r2SCAN+rVV10 gives a single Ti adatom on Ir(111) a d_TS(ad–Ir), shortest, lowest-barrier hop of 2.29 Å, a height h at the TS of the most favorable hop, above the top atom of the clean surface of 1.82 Å, a Bader charge at the saddle point for the most favorable hop of 1.33 e and an absolute Hirshfeld spin moment of the adatom at the saddle point of the easiest hop of 0.00 Bohr magnetons.